{"compound": "SrNbNO2", "space_group": "P4mm", "system": "+4.5% shear strain between [100] and [001]", "method": "PBEsol", "static k value": 32.0}
{"compound": "BeZnTeS", "space_group": "Cm", "method": "PBEsol", "static k value": 10.0}
{"compound": "Y₃CuO₆", "space_group": "No. 10", "method": "r²SCAN", "static k value": 17.4}
{"compound": "Cs₃RbCa₄As₂Sb₂", "space_group": "No. 107", "method": "PBEsol", "static k value": 12.5}
{"compound": "RbNaZrF₆", "space_group": "No. 149", "method": "r²SCAN", "static k value": 5.0}
{"compound": "Cs₆OPo₂", "space_group": "No. 164", "method": "PBEsol", "static k value": 11.5}
{"compound": "Ac₂SeSBr₂", "space_group": "No. 115", "system": "(001) in-plane biaxial strain of +1.5%, no out-of-plane cell relaxation", "method": "r2SCAN+D3(BJ)", "static k value": 12.8}
{"compound": "TiOsTe", "space_group": "F-43m", "method": "r²SCAN", "remark": "doubtful", "static k value": 28.7}
{"compound": "Cs2ThAu2Te4", "space_group": "C2/m", "method": "PBEsol", "remark": "doubtful", "static k value": 12.4}
{"compound": "YAgS₂", "space_group": "No. 12", "method": "PBEsol", "static k value": 13.9}
{"compound": "lithium metaniobate", "space_group": "No. 2", "method": "PBEsol", "static k value": 16.2, "expt.": "LiNbO3 (R3c): static permittivity 28 (single crystal, 298 K, component along modulating field)"}
{"compound": "MgZrIrIn", "space_group": "F-43m", "method": "r²SCAN", "static k value": 35.6}
{"compound": "MgCd₃S₃Te", "space_group": "No. 31", "method": "r2SCAN+D4", "static k value": 8.7}
{"compound": "MgCdZn₂S₄", "space_group": "No. 121", "system": "-0.75% [110] uniaxial strain", "method": "r²SCAN", "static k value": 8.1}
{"compound": "FrScO₂", "space_group": "No. 122", "method": "r²SCAN", "static k value": 14.0}
{"compound": "Zn₂SnSiN₄", "space_group": "No. 82", "system": "-2% (001) biaxial strain", "method": "r²SCAN", "static k value": 10.3}